DFT results

[HISS] Mg substituting for Al near the a-Al₂O₃/a-InGa₃Zn₂O₈ interface, 0.0 Å deep in the a-InGa₃Zn₂O₈ layer measured from interface 1, bonded to 5 O (remark: one site in one model; involves a charge at which the stack's own anions bond to each other; the same calculation in HSE06 missed its lab check): disproportionation energy U_eff for 2 D^q → D^(q+1) + D^(q−1), q = 0 = -0.59 eV
[HSE06+D3(BJ)] S_O near the a-HfO₂/monolayer MoS₂ interface, 1.4 Å deep in the a-HfO₂ layer measured from interface 2, bonded to 4 Hf (remark: one site in one model; includes a wider rearrangement of the stack; not converged with the cell's size; this method missed its lab check): disproportionation energy U_eff for 2 D^q → D^(q+1) + D^(q−1), q = +1 = -1.06 eV